Calculated properties

With rev-vdW-DF2, we obtain for one Br atom filling a single Sc vacancy 0.2 Å beneath the Al/Sc-terminated (111) facet of Al3Sc (bromine relaxes away from the ideal site) a height of Br above the clean surface's top atoms of 1.61 Å, a displacement of Br from the lattice site of 2.37 Å, a distance from Br to the nearest Al of 2.56 Å, a Bader charge of Br of -0.82 e and a largest displacement of a host atom of 0.22 Å.

Calculations on a single Br_Al defect 1.1 Å beneath the Al-terminated Al3Ti(110) surface (bromine relaxes away from the ideal site) with rev-vdW-DF2 yield a height of Br above the clean surface's top atoms of 0.32 Å, a displacement of Br from the lattice site of 1.43 Å, a distance from Br to the nearest Al of 2.82 Å, a distance from Br to the nearest Ti of 2.97 Å, a Bader charge of Br of -0.86 e and a largest displacement of a host atom of 0.29 Å.

With rev-vdW-DF2, we obtain for Br in place of one Si atom 4.4 Å below the Si-terminated tetragonal MoSi2(112) surface a height of Br above the clean surface's top atoms of -4.29 Å, a displacement of Br from the lattice site of 0.06 Å, a distance from Br to the nearest Mo of 2.55 Å, a distance from Br to the nearest Si of 2.75 Å, a Bader charge of Br of -0.50 e and a largest displacement of a host atom of 0.31 Å.

With rev-vdW-DF2, we obtain for Br_Rh in Rh(111) (site depth 4.3 Å) a height of Br above the clean surface's top atoms of -4.28 Å, a displacement of Br from the lattice site of 0.06 Å, a distance from Br to the nearest Rh of 2.73 Å, a Bader charge of Br of -0.09 e and a largest displacement of a host atom of 0.11 Å.

With rev-vdW-DF2, we obtain for Br in place of one Si atom in the top plane of the Si-terminated NbSi2(10-12) surface (Br relaxes off the site) a height of Br above the clean surface's top atoms of 1.09 Å, a displacement of Br from the lattice site of 1.78 Å, a distance from Br to the nearest Nb of 2.65 Å, a Bader charge of Br of -0.56 e and a largest displacement of a host atom of 0.29 Å.

With rev-vdW-DF2, we obtain for Si-terminated ZrSi2(021) with one Zr atom 4.6 Å below the surface replaced by Br (axes c < a < b, Br relaxes off the site) (remark: a host atom moved far off its site) a height of Br above the clean surface's top atoms of -3.59 Å, a displacement of Br from the lattice site of 1.11 Å, a distance from Br to the nearest Si of 2.55 Å, a Bader charge of Br of -0.57 e and a largest displacement of a host atom of 1.24 Å.